Computed values

When C7H11NO4S (P-1) is calculated with r2SCAN+rVV10 shifted to the HSE06 gap, the onset of direct absorption at 1 per μm is 5.23 eV, the calculated onset above band gap is 0.02 eV, the onset of direct absorption at 10 per μm is 5.28 eV, the direct absorption at 589 nm is 0.00 per μm and the efficiency of an ideal solar cell 0.5 μm thick by direct absorption is 0.0 %.
When Rb2U3O8(IO3)4 (P-1) is calculated with r2SCAN shifted to the HSE06 gap with spin–orbit coupling, the onset of direct absorption at 1 per μm is 3.70 eV, the calculated onset above band gap is 0.09 eV, the onset of direct absorption at 10 per μm is 4.34 eV, the direct absorption at 589 nm is 0.00 per μm and the efficiency of an ideal solar cell 0.5 μm thick by direct absorption is 0.5 %.
We ran r2SCAN+rVV10 shifted to the HSE06 gap on C15H13BrO4 (P-1) and found that its onset of direct absorption at 1 per μm is 4.95 eV, its calculated onset above band gap is 0.06 eV, its onset of direct absorption at 10 per μm is 5.09 eV, its direct absorption at 589 nm is 0.00 per μm and its efficiency of an ideal solar cell 0.5 μm thick by direct absorption is 0.0 %.
We ran r2SCAN shifted to the HSE06 gap on RbYbP4O12 (P21/c) and found that its onset of direct absorption at 1 per μm is 5.04 eV, its calculated onset above band gap is 0.02 eV, its onset of direct absorption at 10 per μm is 11.36 eV, its direct absorption at 589 nm is 0.00 per μm and its efficiency of an ideal solar cell 0.5 μm thick by direct absorption is 0.0 %.
When CsZnInCl4 (P21/m) is calculated with r2SCAN+rVV10 shifted to the HSE06 gap, the onset of direct absorption at 1 per μm is 3.72 eV, the calculated onset above band gap is 0.03 eV, the onset of direct absorption at 10 per μm is 3.86 eV, the direct absorption at 589 nm is 0.00 per μm and the efficiency of an ideal solar cell 0.5 μm thick by direct absorption is 0.5 %.
We ran r2SCAN+rVV10 shifted to the HSE06 gap on Ba3S4I2 (C2/c) and found that its onset of direct absorption at 1 per μm is 3.47 eV, its calculated onset above band gap is 0.22 eV, its onset of direct absorption at 10 per μm is 4.80 eV, its direct absorption at 589 nm is 0.00 per μm and its efficiency of an ideal solar cell 0.5 μm thick by direct absorption is 1.5 %.
When ZnN6O14 (Fdd2) is calculated with r2SCAN+rVV10 shifted to the HSE06 gap, the onset of direct absorption at 1 per μm is 3.10 eV, the calculated onset above band gap is 0.01 eV, the onset of direct absorption at 10 per μm is 3.13 eV, the direct absorption at 589 nm is 0.00 per μm and the efficiency of an ideal solar cell 0.5 μm thick by direct absorption is 3.2 %.
We ran r2SCAN+U shifted to the HSE06 gap on hexagonal K2MnF6 and found that its onset of direct absorption at 1 per μm is 5.77 eV, its calculated onset above band gap is 0.04 eV, its onset of direct absorption at 10 per μm is 6.56 eV, its direct absorption at 589 nm is 0.00 per μm and its efficiency of an ideal solar cell 0.5 μm thick by direct absorption is 0.0 %.
We ran r2SCAN shifted to the HSE06 gap on LiScAs2O7 (C2) and found that its onset of direct absorption at 1 per μm is 6.05 eV, its calculated onset above band gap is 0.15 eV, its onset of direct absorption at 10 per μm is 6.72 eV, its direct absorption at 589 nm is 0.00 per μm and its efficiency of an ideal solar cell 0.5 μm thick by direct absorption is 0.0 %.
When YNiIO6 (P312) is calculated with r2SCAN shifted to the HSE06 gap, the onset of direct absorption at 1 per μm is 4.35 eV, the calculated onset above band gap is 0.45 eV, the onset of direct absorption at 10 per μm is 4.53 eV, the direct absorption at 589 nm is 0.00 per μm and the efficiency of an ideal solar cell 0.5 μm thick by direct absorption is 0.0 %.
We ran r2SCAN+rVV10 shifted to the HSE06 gap on Na2InNpCl6 (R3) and found that its onset of direct absorption at 1 per μm is 4.71 eV, its calculated onset above band gap is 0.96 eV, its onset of direct absorption at 10 per μm is 4.93 eV, its direct absorption at 589 nm is 0.00 per μm and its efficiency of an ideal solar cell 0.5 μm thick by direct absorption is 0.1 %.
When Ba3CaPa2O9 (P-3m1) is calculated with r2SCAN shifted to the HSE06 gap, the onset of direct absorption at 1 per μm is 5.83 eV, the calculated onset above band gap is 0.60 eV, the onset of direct absorption at 10 per μm is 6.24 eV, the direct absorption at 589 nm is 0.00 per μm and the efficiency of an ideal solar cell 0.5 μm thick by direct absorption is 0.0 %.
When C12H16Cl2O2 (P21/c) is calculated with r2SCAN+rVV10 shifted to the HSE06 gap, the onset of direct absorption at 1 per μm is 4.48 eV, the calculated onset above band gap is 0.02 eV, the onset of direct absorption at 10 per μm is 4.54 eV, the direct absorption at 589 nm is 0.00 per μm and the efficiency of an ideal solar cell 0.5 μm thick by direct absorption is 0.0 %.
We ran r2SCAN shifted to the HSE06 gap on Gd2GaSbO7 (Imma) and found that its onset of direct absorption at 1 per μm is 4.56 eV, its calculated onset above band gap is 0.33 eV, its onset of direct absorption at 10 per μm is 5.39 eV, its direct absorption at 589 nm is 0.00 per μm and its efficiency of an ideal solar cell 0.5 μm thick by direct absorption is 0.0 %.
When C8H8O4Zn (P-1) is calculated with r2SCAN+rVV10 shifted to the HSE06 gap, the onset of direct absorption at 1 per μm is 5.64 eV, the calculated onset above band gap is 0.00 eV, the onset of direct absorption at 10 per μm is 5.91 eV, the direct absorption at 589 nm is 0.00 per μm and the efficiency of an ideal solar cell 0.5 μm thick by direct absorption is 0.0 %.
When K2PrErS4 (P2/m) is calculated with r2SCAN+rVV10 shifted to the HSE06 gap (remark: 4f levels left out), the onset of direct absorption at 1 per μm is 3.58 eV, the calculated onset above band gap is 0.47 eV, the onset of direct absorption at 10 per μm is 3.79 eV, the direct absorption at 589 nm is 0.00 per μm and the efficiency of an ideal solar cell 0.5 μm thick by direct absorption is 1.2 %.
When tetragonal CsPb2Cl5 is calculated with r2SCAN shifted to the HSE06 gap with spin–orbit coupling, the onset of direct absorption at 1 per μm is 4.19 eV, the calculated onset above band gap is 0.16 eV, the onset of direct absorption at 10 per μm is 4.24 eV, the direct absorption at 589 nm is 0.00 per μm and the efficiency of an ideal solar cell 0.5 μm thick by direct absorption is 0.0 %.
We ran r2SCAN+U+rVV10 shifted to the HSE06 gap on PbMn3Br8 (R-3m) and found that its onset of direct absorption at 1 per μm is 4.46 eV, its calculated onset above band gap is 0.41 eV, its onset of direct absorption at 10 per μm is 4.85 eV, its direct absorption at 589 nm is 0.00 per μm and its efficiency of an ideal solar cell 0.5 μm thick by direct absorption is 0.0 %.
We ran r2SCAN shifted to the HSE06 gap on Ti2O(PO4)2 (P-1) and found that its onset of direct absorption at 1 per μm is 4.85 eV, its calculated onset above band gap is 0.06 eV, its onset of direct absorption at 10 per μm is 5.05 eV, its direct absorption at 589 nm is 0.00 per μm and its efficiency of an ideal solar cell 0.5 μm thick by direct absorption is 0.0 %.
We ran r2SCAN shifted to the HSE06 gap on Sr5Ga2F16 (Ccce) and found that its onset of direct absorption at 1 per μm is 8.82 eV, its calculated onset above band gap is 0.11 eV, its onset of direct absorption at 10 per μm is 9.66 eV, its direct absorption at 589 nm is 0.00 per μm and its efficiency of an ideal solar cell 0.5 μm thick by direct absorption is 0.0 %.
When C14H11KO4 (C2/c) is calculated with r2SCAN+rVV10 shifted to the HSE06 gap, the onset of direct absorption at 1 per μm is 4.70 eV, the calculated onset above band gap is 0.24 eV, the onset of direct absorption at 10 per μm is 4.83 eV, the direct absorption at 589 nm is 0.00 per μm and the efficiency of an ideal solar cell 0.5 μm thick by direct absorption is 0.0 %.
When C8H10BaN2O7 (C2/c) is calculated with r2SCAN+rVV10 shifted to the HSE06 gap, the onset of direct absorption at 1 per μm is 5.72 eV, the calculated onset above band gap is 0.31 eV, the onset of direct absorption at 10 per μm is 5.81 eV, the direct absorption at 589 nm is 0.00 per μm and the efficiency of an ideal solar cell 0.5 μm thick by direct absorption is 0.0 %.
We ran r2SCAN+rVV10 shifted to the HSE06 gap on AgC3N2H6S (P-1) and found that its onset of direct absorption at 1 per μm is 4.75 eV, its calculated onset above band gap is 0.34 eV, its onset of direct absorption at 10 per μm is 5.00 eV, its direct absorption at 589 nm is 0.00 per μm and its efficiency of an ideal solar cell 0.5 μm thick by direct absorption is 0.0 %.
We ran r2SCAN shifted to the HSE06 gap on alpha-SrSiO3 (C2/c) and found that its onset of direct absorption at 1 per μm is 7.10 eV, its calculated onset above band gap is 0.68 eV, its onset of direct absorption at 10 per μm is 7.97 eV, its direct absorption at 589 nm is 0.00 per μm and its efficiency of an ideal solar cell 0.5 μm thick by direct absorption is 0.0 %.
We ran r2SCAN shifted to the HSE06 gap on Cd3GeSe2F6 (C2/m) and found that its onset of direct absorption at 1 per μm is 3.33 eV, its calculated onset above band gap is 0.29 eV, its onset of direct absorption at 10 per μm is 4.04 eV, its direct absorption at 589 nm is 0.00 per μm and its efficiency of an ideal solar cell 0.5 μm thick by direct absorption is 2.2 %.
When C10H10N4O8U (P-1) is calculated with r2SCAN+rVV10 shifted to the HSE06 gap, the onset of direct absorption at 1 per μm is 4.20 eV, the calculated onset above band gap is 0.15 eV, the onset of direct absorption at 10 per μm is 4.97 eV, the direct absorption at 589 nm is 0.00 per μm and the efficiency of an ideal solar cell 0.5 μm thick by direct absorption is 0.0 %.
We ran r2SCAN shifted to the HSE06 gap on CuMg2(AsO4)2 (P-1) and found that its onset of direct absorption at 1 per μm is 4.30 eV, its calculated onset above band gap is 0.01 eV, its onset of direct absorption at 10 per μm is 5.41 eV, its direct absorption at 589 nm is 0.00 per μm and its efficiency of an ideal solar cell 0.5 μm thick by direct absorption is 0.0 %.
We ran r2SCAN+U+rVV10 shifted to the HSE06 gap on V3OF11 (P1) and found that its onset of direct absorption at 1 per μm is 3.00 eV, its calculated onset above band gap is 0.05 eV, its onset of direct absorption at 10 per μm is 3.28 eV, its direct absorption at 589 nm is 0.00 per μm and its efficiency of an ideal solar cell 0.5 μm thick by direct absorption is 4.0 %.
When Y3NbO7 (P-1) is calculated with r2SCAN shifted to the HSE06 gap, the onset of direct absorption at 1 per μm is 4.78 eV, the calculated onset above band gap is 0.32 eV, the onset of direct absorption at 10 per μm is 5.10 eV, the direct absorption at 589 nm is 0.00 per μm and the efficiency of an ideal solar cell 0.5 μm thick by direct absorption is 0.0 %.
When C12H7Br3O (P-1) is calculated with r2SCAN+rVV10 shifted to the HSE06 gap, the onset of direct absorption at 1 per μm is 4.50 eV, the calculated onset above band gap is 0.07 eV, the onset of direct absorption at 10 per μm is 4.87 eV, the direct absorption at 589 nm is 0.00 per μm and the efficiency of an ideal solar cell 0.5 μm thick by direct absorption is 0.0 %.
When LiHg2Br5 (P1) is calculated with r2SCAN+rVV10 shifted to the HSE06 gap, the onset of direct absorption at 1 per μm is 3.15 eV, the calculated onset above band gap is 0.08 eV, the onset of direct absorption at 10 per μm is 3.68 eV, the direct absorption at 589 nm is 0.00 per μm and the efficiency of an ideal solar cell 0.5 μm thick by direct absorption is 3.0 %.
We ran r2SCAN shifted to the HSE06 gap on Na2Cu(CO3)(SO4) (P21/m) and found that its onset of direct absorption at 1 per μm is 4.15 eV, its calculated onset above band gap is 0.47 eV, its onset of direct absorption at 10 per μm is 5.33 eV, its direct absorption at 589 nm is 0.00 per μm and its efficiency of an ideal solar cell 0.5 μm thick by direct absorption is 0.0 %.